Relaxed structures from a DFT study of a Ga vacancy near the interface of SiO2 on the polar faces of GaN

They can include metastable forms and reference structures, such as a clean host or a free molecule. Learned potentials proposed many of the starting structures, and made any amorphous part.

A periodic cell (Ga78H6N75O73Si33, charge +2, net moment 1 μB), relaxed in HSE06:
265
Lattice="11.4786 0 0 -0.4415 11.4701 0 0.483 -0.349 25.1699" pbc="T T T"
N 2.285 8.859 0.426
N 8.452 7.21 0.497
N 4.587 11.127 0.591
N 9.371 4.19 0.704
N 3.205 5.743 0.722
N 0.099 6.488 0.711
N 5.4 8.014 0.688
N 1.874 0.465 0.848
N 0.989 3.474 0.848
N 6.236 4.887 0.753
N 10.696 9.569 0.826
N 7.715 10.364 0.84
N 10.301 1.198 0.905
N 7.189 1.935 0.893
N 4.093 2.731 0.955
Ga 8.006 5.442 1.228
Ga 1.856 7.078 1.228
Ga 10.24 7.744 1.235
Ga 4.052 9.366 1.162
Ga 3.704 0.89 1.317
Ga 11.109 4.75 1.349
Ga 4.981 6.204 1.342
Ga 7.201 8.559 1.274
Ga 1.013 10.098 1.298
Ga 6.749 0.121 1.354
Ga 8.967 2.439 1.423
Ga 2.742 3.995 1.406
Ga 0.548 1.708 1.486
Ga 5.863 3.182 1.497
Ga 9.447 10.9 1.476
N 8.052 5.508 3.243
N 1.863 7.063 3.235
N 10.227 7.787 3.244
N 7.189 8.554 3.24
N 4.057 9.346 3.178
N 6.737 0.134 3.329
N 3.655 0.905 3.317
N 11.13 4.735 3.323
N 4.959 6.259 3.328
N 1.002 10.078 3.276
N 0.563 1.682 3.418
N 8.935 2.45 3.389
N 5.846 3.187 3.425
N 2.739 3.972 3.356
N 9.406 10.856 3.41
Ga 5.401 8.102 3.775
Ga 1.894 0.383 3.946
Ga 9.361 4.249 3.949
Ga 6.325 4.976 3.894
Ga 3.146 5.767 3.861
Ga 0.086 6.536 3.887
Ga 8.485 7.275 3.908
Ga 2.327 8.829 3.896
Ga 10.725 9.551 3.932
Ga 7.625 10.335 3.929
Ga 4.526 11.104 3.914
Ga 10.27 1.177 4.009
Ga 7.178 1.906 3.989
Ga 4.061 2.681 3.981
Ga 0.971 3.474 3.981
N 5.407 8.087 5.765
N 1.881 0.378 5.913
N 7.151 1.94 5.938
N 0.972 3.464 5.926
N 9.338 4.265 5.918
N 6.283 5.004 5.906
N 3.177 5.756 5.87
N 0.092 6.537 5.884
N 8.456 7.292 5.9
N 2.346 8.825 5.885
N 10.732 9.56 5.899
N 7.613 10.34 5.901
N 4.535 11.106 5.894
N 10.261 1.168 5.968
N 4.057 2.696 5.953
Ga 4.953 6.303 6.066
Ga 6.741 0.15 6.54
Ga 3.634 0.885 6.545
Ga 0.573 1.662 6.55
Ga 8.921 2.462 6.526
Ga 5.828 3.219 6.541
Ga 2.723 3.974 6.538
Ga 11.124 4.737 6.513
Ga 1.869 7.048 6.477
Ga 10.224 7.807 6.528
Ga 7.134 8.575 6.48
Ga 4.116 9.326 6.471
Ga 9.393 10.82 6.53
Ga 8.023 5.527 6.577
Ga 1.004 10.079 6.563
N 1.915 7.029 8.416
N 6.765 0.185 8.497
N 3.657 0.846 8.505
N 0.59 1.625 8.512
N 8.908 2.472 8.46
N 5.804 3.259 8.505
N 2.694 3.971 8.493
N 11.125 4.721 8.464
N 10.127 7.809 8.493
N 6.824 8.613 8.483
N 4.428 9.209 8.469
N 1.068 10.032 8.543
N 9.388 10.767 8.486
N 7.948 5.535 8.558
N 5.455 8.217 8.687
Ga 10.238 1.144 9.008
Ga 0.053 6.547 8.995
Ga 7.171 1.941 9.143
Ga 4.03 2.684 9.095
Ga 9.376 4.228 9.13
Ga 2.427 8.745 9.148
Ga 4.604 11.113 9.148
Ga 1.907 0.357 9.234
Ga 0.909 3.402 9.201
Ga 8.331 7.321 9.241
Ga 10.74 9.531 9.213
Ga 7.603 10.363 9.184
Ga 2.868 5.664 9.313
Ga 6.449 4.77 9.439
N 0.227 6.527 10.849
N 10.214 1.168 10.877
N 3.98 2.735 10.969
N 7.116 1.954 11.082
N 9.343 4.22 11.054
N 3.245 5.744 11.12
N 2.424 8.789 11.056
N 7.726 10.342 11.104
N 4.541 11.115 11.099
N 0.878 3.413 11.208
N 8.475 7.285 11.18
N 10.797 9.48 11.238
N 1.923 0.391 11.27
N 6.217 4.927 11.317
Ga 11.098 4.849 11.614
Ga 4.193 9.282 11.559
Ga 6.8 0.139 11.713
Ga 3.747 1.002 11.74
Ga 0.409 1.536 11.726
Ga 8.922 2.416 11.66
Ga 10.33 7.598 11.669
N 5.489 8.043 11.654
Ga 9.521 10.89 11.684
Ga 5.702 3.072 11.811
Ga 2.704 3.954 11.831
Ga 8.038 5.473 11.824
Ga 1.899 7.027 11.792
Ga 1.12 10.013 11.901
Ga 7.239 8.622 12.004
Ga 4.932 6.3 12.087
O 10.608 6.069 13.035
O 10.957 0.351 13.165
O 4.878 2.031 13.227
H 1.684 6.897 13.297
O 6.695 -0.164 13.448
O 8.99 2.053 13.42
H 2.687 3.948 13.355
O 8.21 5.297 13.589
O 1.548 9.73 13.623
O 7.638 9.039 13.73
O 4.742 6.13 13.886
Si 9.85 0.986 14.264
Si 9.63 5.593 14.276
Si 7.142 10.407 14.446
Si 4.97 2.419 14.845
O 8.514 11.232 14.809
O 6.104 3.593 14.889
O 3.205 8.031 14.87
Si 2.422 9.447 14.941
O 10.209 4.276 14.969
O 3.575 10.595 14.982
Si 3.911 6.61 15.186
O 3.528 2.947 15.323
O 9.635 6.837 15.295
O 2.738 5.497 15.427
O 10.633 1.715 15.456
O 5.414 1.176 15.75
O 1.007 3.481 15.745
O 6.137 10.251 15.715
Si 10.919 3.224 15.972
Si 2.504 4.007 15.998
O 7.387 5.827 16.033
Si 4.755 11.056 15.999
Si 6.799 4.3 16.182
O 1.529 9.504 16.268
Si 8.527 6.93 16.464
O 4.774 6.761 16.582
O 7.929 3.292 16.727
O 8.191 8.501 16.69
O 10.508 9.833 16.86
O 5.637 4.426 17.302
O 10.359 3.35 17.495
Si 0.506 9.553 17.496
Si 9.037 9.625 17.512
O 4.261 10.788 17.509
O 2.685 4.038 17.574
O 8.134 10.95 17.706
Si 5.282 5.905 17.887
O 9.126 6.433 17.877
Si 8.833 3.188 18.077
O 0.548 8.137 18.299
O 0.93 10.762 18.506
O 6.619 6.401 18.702
O 8.592 1.799 18.84
Si 4.903 -0.193 19.041
Si 8.032 0.297 19.012
Si 2.769 4.833 18.96
O 4.089 5.777 18.959
O 9.396 9.168 19.028
O 8.37 4.34 19.125
Si 8.15 5.945 19.078
O 6.444 0.253 19.167
O 1.477 5.774 19.199
O 4.021 1.144 19.305
Si 1.012 7.272 19.588
Si 1.21 -0.166 20.031
O 2.9 3.641 20.016
O 4.046 10.028 20.015
O 2.289 8.014 20.242
O 1.657 1.371 20.261
Si 3.129 2.076 20.295
Si 9.453 10.088 20.364
O 8.171 11.061 20.357
O 8.617 6.612 20.464
O 10.715 11.084 20.466
O 11.255 7.115 20.651
Si 2.879 9.354 20.924
O 1.687 10.436 21.031
Si 9.793 7.356 21.286
O 9.51 8.939 21.488
O 3.934 2.173 21.693
O 5.366 0.048 22.323
O 3.236 8.929 22.466
Si 4.826 1.468 22.806
O 9.672 6.75 22.82
O 5.725 8.956 23.421
O 4.918 4.479 23.515
O 11.059 4.576 23.549
O 1.11 7.644 23.517
O 6.026 2.239 23.593
O 9.759 2.224 23.633
O 2.319 5.041 23.575
O 8.359 4.423 23.657
O 6.973 6.559 23.651
Ga 5.612 10.7 23.749
O 7.793 -0.244 23.817
O 1.119 1.2 23.752
O 4.271 6.911 23.809
O 8.308 8.631 23.837
Si 2.271 8.704 23.757
O 9.917 10.646 23.844
Ga 6.599 3.999 23.941
Ga 0.749 5.896 23.899
Si 8.529 7.045 23.916
O 1.618 10.197 23.877
O 3.708 0.998 23.961
Si 9.786 3.763 24.043
Ga 10.851 0.892 24.083
Si 3.769 5.386 24.081
Si 5.734 7.55 24.076
Si 8.448 10.166 24.236
Si 2.304 0.273 24.252
H 7.649 1.554 25.037
H 1.474 3.067 24.996
H 11.124 9.344 24.981
H 4.666 2.404 25.11

A periodic cell (Ga78H6N75O73Si33, charge +2, net moment 1 μB), relaxed in HSE06:
265
Lattice="11.4786 0 0 -0.4415 11.4701 0 0.483 -0.349 25.1699" pbc="T T T"
N 2.3 8.858 0.439
N 8.463 7.21 0.511
N 4.596 11.13 0.607
N 9.383 4.192 0.717
N 3.218 5.742 0.718
N 0.117 6.488 0.725
N 5.413 8.02 0.69
N 6.249 4.886 0.75
N 10.709 9.572 0.838
N 1.889 0.469 0.861
N 10.314 1.199 0.922
N 7.198 1.938 0.913
N 1.008 3.477 0.865
N 7.725 10.367 0.859
N 4.109 2.734 0.977
Ga 1.878 7.072 1.249
Ga 10.255 7.743 1.245
Ga 4.067 9.364 1.181
Ga 3.718 0.894 1.338
Ga 8.013 5.441 1.25
Ga 4.994 6.204 1.343
Ga 7.207 8.558 1.293
Ga 1.028 10.099 1.307
Ga 6.759 0.125 1.372
Ga 8.979 2.441 1.438
Ga 2.761 4.005 1.433
Ga 11.123 4.75 1.361
Ga 0.564 1.712 1.502
Ga 5.877 3.195 1.523
Ga 9.459 10.901 1.493
N 4.078 9.335 3.198
N 3.674 0.901 3.338
N 11.145 4.732 3.333
N 8.056 5.503 3.26
N 4.977 6.255 3.296
N 1.891 7.053 3.253
N 10.249 7.784 3.252
N 7.197 8.547 3.26
N 1.016 10.078 3.285
N 6.752 0.133 3.351
N 0.581 1.685 3.434
N 8.951 2.446 3.404
N 5.863 3.2 3.448
N 2.763 3.984 3.38
N 9.419 10.853 3.43
Ga 5.409 8.061 3.809
Ga 3.206 5.778 3.922
Ga 0.112 6.53 3.895
Ga 8.505 7.267 3.909
Ga 2.34 8.822 3.899
Ga 10.742 9.546 3.942
Ga 7.636 10.327 3.941
Ga 4.541 11.092 3.925
Ga 1.909 0.382 3.957
Ga 10.288 1.178 4.022
Ga 7.189 1.914 4.002
Ga 4.079 2.686 3.995
Ga 0.996 3.481 3.995
Ga 9.373 4.249 3.955
Ga 6.313 5.006 3.951
N 5.42 8.058 5.779
N 1.897 0.376 5.927
N 0.999 3.467 5.942
N 9.364 4.255 5.922
N 6.292 5.023 5.928
N 3.225 5.774 5.9
N 0.11 6.531 5.891
N 8.486 7.285 5.903
N 2.353 8.825 5.89
N 10.751 9.556 5.915
N 7.629 10.324 5.929
N 4.549 11.086 5.918
N 10.284 1.162 5.986
N 7.166 1.934 5.954
N 4.075 2.69 5.966
Ga 4.983 6.321 6.444
Ga 7.142 8.545 6.447
Ga 4.131 9.293 6.44
Ga 6.755 0.144 6.54
Ga 3.653 0.882 6.544
Ga 8.939 2.459 6.528
Ga 5.848 3.237 6.542
Ga 2.754 3.997 6.545
Ga 11.144 4.734 6.524
Ga 1.888 7.042 6.487
Ga 10.249 7.798 6.533
Ga 9.413 10.814 6.534
Ga 0.599 1.67 6.559
Ga 8.048 5.514 6.576
Ga 1.024 10.076 6.57
N 1.897 7.042 8.427
N 6.771 0.169 8.504
N 3.687 0.826 8.507
N 0.626 1.653 8.529
N 8.923 2.458 8.463
N 5.827 3.325 8.509
N 2.765 4.048 8.502
N 11.14 4.713 8.479
N 5.085 6.687 8.502
N 10.158 7.804 8.505
N 6.789 8.451 8.5
N 4.418 9.037 8.486
N 9.396 10.758 8.499
N 8.016 5.514 8.556
N 1.081 10.041 8.564
N 5.429 8.058 8.717
Ga 10.264 1.158 9.003
Ga 0.104 6.524 9.001
Ga 7.161 1.997 9.118
Ga 4.062 2.708 9.051
Ga 9.374 4.22 9.129
Ga 1.929 0.369 9.233
Ga 0.984 3.462 9.185
Ga 3.201 5.84 9.17
Ga 8.4 7.27 9.222
Ga 2.393 8.727 9.182
Ga 10.756 9.522 9.216
Ga 7.611 10.365 9.177
Ga 4.62 11.088 9.154
Ga 6.273 5.078 9.262
N 10.235 1.175 10.876
N 3.983 2.712 10.931
N 0.209 6.543 10.864
N 7.128 1.965 11.061
N 9.342 4.226 11.065
N 3.242 5.764 11.076
N 2.528 8.777 11.092
N 7.736 10.355 11.1
N 4.57 11.075 11.088
N 0.89 3.425 11.219
N 8.409 7.308 11.181
N 10.821 9.475 11.243
N 1.944 0.384 11.275
N 6.184 4.978 11.267
Ga 11.095 4.859 11.612
Ga 4.401 9.166 11.563
Ga 6.802 0.168 11.699
Ga 3.772 0.981 11.717
Ga 0.435 1.544 11.712
Ga 8.932 2.419 11.653
Ga 5.708 3.075 11.725
Ga 10.314 7.607 11.682
Ga 9.565 10.9 11.674
Ga 2.704 3.946 11.761
Ga 8.007 5.46 11.794
Ga 1.9 7.018 11.773
Ga 1.177 10.002 11.906
Ga 7.219 8.678 11.97
Ga 4.81 6.026 12.138
O 10.567 6.091 13.031
O 10.962 0.345 13.164
O 4.889 2.041 13.192
H 2.873 4.045 13.281
H 1.711 6.877 13.284
O 6.668 -0.166 13.429
O 8.946 1.998 13.405
O 8.16 5.316 13.569
O 1.482 9.723 13.65
O 7.461 8.973 13.729
O 4.82 6.37 13.877
Si 9.833 0.954 14.247
Si 9.581 5.597 14.258
Si 7.087 10.397 14.437
Si 4.944 2.427 14.809
O 8.508 11.16 14.75
O 6.04 3.638 14.879
O 10.161 4.262 14.921
O 3.147 8.062 14.931
Si 2.375 9.485 14.96
O 3.543 10.621 14.967
Si 3.906 6.672 15.206
O 3.483 2.918 15.287
O 2.808 5.476 15.334
O 9.6 6.829 15.293
O 10.602 1.707 15.437
O 5.4 1.197 15.727
O 0.975 3.522 15.693
O 6.097 10.27 15.715
Si 10.889 3.227 15.931
Si 2.488 4.013 15.952
O 7.353 5.834 16.035
Si 4.717 11.082 15.993
Si 6.761 4.309 16.18
O 1.503 9.572 16.295
Si 8.497 6.934 16.464
O 4.76 6.782 16.6
O 7.889 3.291 16.705
O 8.165 8.507 16.68
O 10.478 9.845 16.859
O 5.605 4.435 17.307
O 10.329 3.36 17.453
O 2.651 4.089 17.527
Si 0.471 9.582 17.514
Si 9.008 9.632 17.51
O 4.221 10.812 17.498
O 8.096 10.953 17.69
Si 5.261 5.91 17.905
O 9.1 6.445 17.877
Si 8.807 3.19 18.049
O 0.527 8.155 18.297
O 0.877 10.787 18.531
O 6.598 6.401 18.714
O 8.572 1.801 18.812
Si 2.733 4.84 18.941
Si 4.87 -0.183 19.037
Si 8.001 0.303 18.997
O 4.058 5.78 18.962
O 9.371 9.184 19.025
O 6.412 0.266 19.149
O 8.349 4.339 19.101
Si 8.133 5.945 19.081
O 1.445 5.784 19.186
O 3.985 1.149 19.3
Si 0.99 7.284 19.586
O 2.86 3.631 19.976
O 4.018 10.036 20.007
Si 1.177 -0.163 20.066
O 2.277 8.014 20.231
O 1.637 1.368 20.306
Si 3.108 2.079 20.306
O 8.139 11.071 20.343
Si 9.419 10.095 20.371
O 8.607 6.599 20.467
O 10.681 11.087 20.501
O 11.234 7.136 20.648
Si 2.862 9.35 20.927
O 1.66 10.42 21.042
Si 9.774 7.359 21.294
O 9.462 8.938 21.485
O 3.941 2.191 21.684
O 5.358 0.056 22.335
O 3.236 8.92 22.459
Si 4.828 1.484 22.81
O 9.668 6.757 22.824
O 5.726 8.965 23.421
O 4.933 4.491 23.508
O 1.119 7.65 23.531
O 6.034 2.247 23.589
O 9.774 2.229 23.646
O 11.068 4.587 23.562
O 2.333 5.046 23.566
O 8.373 4.428 23.66
O 6.978 6.566 23.656
O 7.798 -0.244 23.831
O 1.125 1.194 23.763
O 4.277 6.919 23.814
Si 2.289 8.701 23.77
Ga 5.615 10.708 23.761
Ga 0.768 5.898 23.917
Si 8.533 7.045 23.933
O 8.314 8.633 23.858
O 1.653 10.202 23.887
O 9.921 10.648 23.857
O 3.708 1.027 23.967
Ga 6.61 4.005 23.952
Ga 10.858 0.894 24.102
Si 9.797 3.77 24.056
Si 3.781 5.389 24.083
Si 5.741 7.56 24.081
Si 2.318 0.28 24.266
Si 8.453 10.168 24.255
H 1.499 3.07 25.013
H 11.132 9.348 24.993
H 7.655 1.56 25.057
H 4.678 2.405 25.131

A periodic cell (Ga78H6N75O73Si33, charge +1), relaxed in HSE06:
265
Lattice="11.4786 0 0 -0.4415 11.4701 0 0.483 -0.349 25.1699" pbc="T T T"
N 2.297 8.861 0.437
N 8.453 7.217 0.508
N 4.587 11.127 0.604
N 9.376 4.195 0.7
N 6.241 4.893 0.745
N 3.217 5.745 0.713
N 0.111 6.491 0.713
N 5.406 8.023 0.688
N 1.881 0.472 0.849
N 1.002 3.48 0.849
N 10.703 9.575 0.823
N 10.306 1.203 0.907
N 7.191 1.941 0.897
N 7.716 10.364 0.851
N 4.103 2.735 0.962
Ga 8.008 5.444 1.25
Ga 1.872 7.073 1.248
Ga 10.249 7.747 1.242
Ga 4.066 9.361 1.202
Ga 3.71 0.897 1.336
Ga 7.193 8.559 1.312
Ga 1.02 10.102 1.305
Ga 6.753 0.129 1.369
Ga 8.971 2.445 1.43
Ga 2.755 4.006 1.424
Ga 11.116 4.752 1.355
Ga 4.99 6.213 1.358
Ga 0.556 1.715 1.493
Ga 5.871 3.197 1.516
Ga 9.451 10.903 1.484
N 8.052 5.505 3.245
N 1.884 7.056 3.235
N 10.243 7.787 3.238
N 4.079 9.331 3.214
N 6.744 0.137 3.333
N 3.665 0.907 3.324
N 11.137 4.735 3.319
N 4.975 6.266 3.307
N 7.181 8.547 3.274
N 1.008 10.084 3.272
N 0.573 1.689 3.418
N 8.943 2.45 3.388
N 5.857 3.2 3.433
N 2.755 3.987 3.361
N 9.411 10.858 3.411
Ga 3.197 5.78 3.92
Ga 0.108 6.533 3.889
Ga 8.501 7.267 3.913
Ga 5.402 8.062 3.884
Ga 2.328 8.825 3.9
Ga 10.731 9.551 3.933
Ga 7.628 10.334 3.942
Ga 4.536 11.102 3.928
Ga 1.902 0.388 3.95
Ga 10.279 1.182 4.012
Ga 7.182 1.913 3.998
Ga 4.072 2.693 3.989
Ga 0.989 3.485 3.985
Ga 9.366 4.252 3.952
Ga 6.311 5.004 3.954
N 1.887 0.387 5.913
N 7.165 1.926 5.942
N 4.068 2.707 5.949
N 0.987 3.47 5.923
N 9.359 4.254 5.912
N 6.3 5.009 5.907
N 3.206 5.771 5.871
N 0.113 6.529 5.873
N 8.496 7.278 5.882
N 5.41 8.06 5.887
N 2.325 8.83 5.866
N 10.732 9.562 5.896
N 7.624 10.339 5.904
N 4.539 11.112 5.896
N 10.276 1.171 5.967
Ga 6.746 0.138 6.546
Ga 3.642 0.905 6.536
Ga 0.586 1.678 6.55
Ga 8.931 2.46 6.524
Ga 5.85 3.227 6.541
Ga 2.738 4.004 6.542
Ga 11.137 4.737 6.516
Ga 4.968 6.276 6.493
Ga 1.891 7.044 6.484
Ga 10.257 7.796 6.523
Ga 7.177 8.557 6.496
Ga 4.089 9.33 6.481
Ga 9.402 10.827 6.528
Ga 8.042 5.517 6.577
Ga 1 10.087 6.554
N 4.916 6.045 8.434
N 1.913 7.043 8.425
N 7.4 8.627 8.44
N 3.934 9.496 8.423
N 6.761 0.147 8.518
N 3.633 0.915 8.499
N 0.602 1.669 8.514
N 8.916 2.457 8.459
N 5.839 3.233 8.501
N 2.7 4.01 8.493
N 11.131 4.715 8.467
N 10.249 7.798 8.49
N 0.995 10.096 8.544
N 9.428 10.818 8.49
N 8.022 5.511 8.558
Ga 10.268 1.181 9.003
Ga 0.142 6.513 8.994
Ga 7.166 1.957 9.125
Ga 4.041 2.742 9.058
Ga 9.37 4.219 9.122
Ga 2.279 8.778 9.149
Ga 4.557 11.189 9.139
Ga 1.898 0.399 9.216
Ga 0.959 3.456 9.178
Ga 3.16 5.768 9.198
Ga 8.517 7.253 9.226
Ga 10.728 9.544 9.203
Ga 7.673 10.393 9.19
Ga 6.29 4.97 9.271
N 10.232 1.183 10.882
N 3.986 2.759 10.944
N 0.224 6.519 10.861
N 7.125 1.95 11.076
N 9.351 4.211 11.061
N 3.229 5.769 11.115
N 2.382 8.792 11.079
N 7.741 10.365 11.128
N 4.54 11.148 11.106
N 0.889 3.429 11.204
N 8.504 7.271 11.19
N 10.789 9.483 11.249
N 1.929 0.405 11.278
N 6.215 4.951 11.271
Ga 4.099 9.368 11.523
Ga 11.098 4.843 11.605
Ga 6.804 0.162 11.719
Ga 3.74 1.053 11.739
Ga 0.431 1.573 11.698
Ga 8.925 2.418 11.655
Ga 5.718 3.103 11.731
Ga 10.357 7.59 11.681
N 5.476 8.065 11.721
Ga 9.548 10.917 11.683
Ga 2.703 3.986 11.789
Ga 8.022 5.445 11.791
Ga 1.888 6.998 11.792
Ga 1.091 10.037 11.916
Ga 7.352 8.641 11.974
Ga 4.889 6.182 12.054
O 10.618 6.056 13.05
O 10.956 0.341 13.176
O 4.882 2.047 13.204
H 2.729 3.945 13.319
H 1.665 6.947 13.303
O 8.951 2.009 13.415
O 6.201 11.265 13.444
O 8.193 5.307 13.572
O 1.527 9.764 13.641
O 7.514 8.972 13.748
O 4.788 6.295 13.866
Si 9.833 0.959 14.253
Si 9.611 5.587 14.26
Si 7.098 10.383 14.443
Si 4.957 2.427 14.817
O 8.498 11.179 14.769
O 6.067 3.624 14.886
O 3.168 8.06 14.913
O 10.168 4.263 14.964
Si 2.397 9.481 14.956
O 3.563 10.616 14.981
Si 3.911 6.652 15.181
O 3.507 2.927 15.318
O 9.619 6.829 15.29
O 2.781 5.487 15.365
O 10.602 1.701 15.454
O 5.416 1.194 15.735
O 0.987 3.497 15.718
O 6.117 10.257 15.733
Si 10.899 3.216 15.953
Si 2.493 4.013 15.964
O 7.367 5.836 16.036
Si 4.741 11.079 15.999
Si 6.778 4.309 16.179
O 1.515 9.553 16.289
Si 8.515 6.933 16.457
O 4.765 6.777 16.585
O 7.906 3.296 16.719
O 8.184 8.507 16.684
O 10.493 9.848 16.862
O 5.621 4.436 17.307
O 10.345 3.346 17.481
O 2.656 4.082 17.542
Si 0.488 9.576 17.511
Si 9.022 9.633 17.511
O 4.239 10.811 17.505
O 8.115 10.957 17.699
Si 5.271 5.916 17.889
O 9.113 6.443 17.874
Si 8.818 3.193 18.064
O 0.535 8.154 18.302
O 0.902 10.783 18.523
O 6.607 6.409 18.705
O 8.574 1.806 18.83
Si 2.75 4.846 18.945
Si 4.885 -0.184 19.041
Si 8.016 0.304 19.007
O 4.072 5.788 18.955
O 9.384 9.184 19.026
O 8.359 4.346 19.112
Si 8.14 5.953 19.077
O 6.428 0.259 19.161
O 1.461 5.788 19.197
O 4.003 1.152 19.301
Si 0.997 7.286 19.593
O 2.884 3.641 19.986
O 4.031 10.035 20.011
Si 1.195 -0.156 20.054
O 2.278 8.025 20.239
O 1.648 1.379 20.282
Si 3.121 2.084 20.301
Si 9.438 10.096 20.37
O 8.157 11.071 20.351
O 8.61 6.614 20.462
O 10.699 11.092 20.485
O 11.239 7.127 20.65
Si 2.872 9.358 20.934
O 1.678 10.439 21.04
Si 9.779 7.359 21.297
O 9.489 8.943 21.485
O 3.946 2.187 21.683
O 5.359 0.052 22.337
O 3.242 8.927 22.464
Si 4.829 1.48 22.811
O 9.661 6.758 22.824
O 5.728 8.963 23.412
O 4.93 4.498 23.495
O 11.061 4.594 23.544
O 1.128 7.647 23.518
O 9.778 2.236 23.622
O 6.03 2.252 23.585
O 8.365 4.424 23.644
O 2.332 5.046 23.561
O 1.12 1.188 23.741
O 6.973 6.569 23.656
O 7.787 -0.243 23.826
O 4.272 6.923 23.809
O 8.313 8.639 23.837
Si 2.292 8.702 23.775
Ga 5.604 10.702 23.772
O 9.908 10.655 23.843
Ga 0.766 5.898 23.916
Si 8.527 7.054 23.935
O 1.648 10.2 23.877
O 3.702 1.025 23.958
Si 9.792 3.774 24.044
Ga 6.604 4.013 23.956
Ga 10.852 0.898 24.096
Si 3.78 5.392 24.082
Si 5.736 7.563 24.084
Si 2.311 0.278 24.258
Si 8.443 10.17 24.251
H 7.647 1.561 25.042
H 1.492 3.075 24.998
H 11.129 9.349 24.978
H 4.673 2.407 25.118
